HSE06 gives a Cl-for-Se substitution (ClSe) (3-fold site) in Ga5P3Se3 (space group Pm, #6) (substituted fraction x = 1/9) (remark: doubtful: it includes the strain energy of another functional's geometry) a substitutional energy of 1.4 eV.
TPSS gives Li3Hg2In3Se6S2 (space group P1) (remark: doubtful: it includes the strain energy of another functional's geometry) an energy of mixing ΔE_mix (reference states: Li3Hg2In3Se8 and Li3Hg2In3S8, both in space group P-4) of 1.761 meV per atom.
PET-MAD-S 1.6 (machine-learned potential) gives CsRbAu2S4 (space group P4/m, #83) an average volume per atom of 28 A^3/atom.
r²SCAN+SOC predicts that Ag substituting for Zn (site 1 of 2) in La4Zn3Si5 (space group P-6m2) (1 in 9) (remark: doubtful: it includes the strain energy of another functional's geometry) has a substitutional energy of 0.5 eV.